Computed values

r2SCAN run on Sb2Te3, primary knock-on antimony atom, tetradymite, 140-atom cell, T = 0 K, lattice relaxed with r2SCAN+rVV10, knock-on atom with 6 Te neighbours, launched along [-1 0.13 0.87 0.07], 18° from pointing straight at a bonded neighbour, 0.9 Å miss distance from the Te atom 2.8 Å ahead, one MD trajectory, recoil energy 32.6 eV (remark: not checked against measurements) finished: trajectory maximum of E_pot − E_pot(perfect crystal) = 18.96 eV
r2SCAN run on MoS2, recoiling Mo atom, 2H polytype, bonded to 6 S, 150-atom cell at 0 K, at r2SCAN+rVV10's lattice, kicked about 3° off [10-10], 65° from pointing at a bonded neighbour, on a line that passes 1.4 Å from the Mo atom 2.8 Å ahead, one trajectory after a recoil of 51.4 eV (remark: not checked against measurements) finished: trajectory maximum of E_pot − E_pot(perfect crystal) = 41.30 eV
r2SCAN run on ordered In0.5Ga0.5As, primary knock-on arsenic atom, CuAu-ordered ZB, first shell 2 Ga and 2 In, 144 atoms per supercell, 0 K, recoil direction roughly 3° from [1-11], 5° off the closest bond, b = 0.2 Å from the Ga atom 2.5 Å downstream, single run, E_R = 9.95 eV (remark: not checked against measurements) finished: trajectory maximum of E_pot − E_pot(perfect crystal) = 7.93 eV
r2SCAN molecular dynamics run on cubic AlAs in F-43m, primary knock-on arsenic atom, 4-fold coordinated by Al, 144 atoms in the cell, 0 K, knock-on direction ≈3° from [111] and 68° from an outward bond vector, Al atom 4.2 Å ahead and 2.1 Å off that line, one run with recoil energy 14.3 eV finished: ΔE_pot at 675.8 fs (relative to the pristine crystal) = 8.39 eV, ΔE_pot at 1011.81 fs (relative to the pristine crystal) = 7.32 eV
HSE06 on r2SCAN geometries run on HfO2, primary knock-on oxygen atom, monoclinic baddeleyite structure with a < b < c and β = 99°, knocked-on atom with 3 bonded Hf neighbours, 192-atom cell, 0 K, initial velocity along [-0.48 0.21 1], 46° from aiming at a bonded neighbour, path missing the O atom 2.5 Å ahead by 1.1 Å, single trajectory after a 88.7 eV recoil (remark: not checked against measurements; the pseudopotentials are a few % off in the closest collision) finished: trajectory maximum of E_pot − E_pot(perfect crystal) = 61.75 eV
HSE06 on r2SCAN geometries run on WSe2, primary knock-on tungsten atom, 2H polytype, 6 Se bonds, 150-atom cell, 0 K, lattice relaxed with r2SCAN+rVV10, recoil direction [-1 0.52 0.48 0.11], 36° from a bond, straight path passing 0.9 Å from the W atom 3.2 Å ahead, single trajectory, initial kinetic energy 51.4 eV (remark: not checked against measurements) finished: trajectory maximum of E_pot − E_pot(perfect crystal) = 40.62 eV
r2SCAN run on ZnGaInO4, primary knock-on oxygen atom, layered, Ga/Zn-ordered structure, axes b < a < c, bonded to 3 In and 1 Zn, 182-atom cell at 0 K, kicked along [-0.12 -1 0.98], 48° from pointing at a bonded neighbour, on a line that passes 0.6 Å from the Ga atom 4.5 Å ahead, one trajectory after a recoil of 15.7 eV (remark: not checked against measurements; may be off, as a trajectory didn't conserve energy well) finished: trajectory maximum of E_pot − E_pot(perfect crystal) = 11.87 eV